Computed values

fluorinated bixbyite Y₂O₃(111) with a bridging fluorine density of 3.1 × 10¹⁴ cm⁻², surface Y atom (bonded to 5 O; 1.1 Å below the surface's top heavy atom; one of 3 alike) by PBEsol ΔSCF on r²SCAN+rVV10 geometries (remark: its lab check passed, but had no case like this; less sure for a transition metal in a compound) → Y 3d5/2 CLS relative to the substrate component 0.06 eV